First-principles data

compound  symmetry  case  theory  strain energy E_s [meV/atom]  mean in-plane stress σ_∥ (positive = tensile) [GPa]
Ca3GeO5  P-43m  -1% biaxial strain in the (001) plane  SevenNet-l3i5+D3(BJ) (machine-learned potential)  0.816  -0.923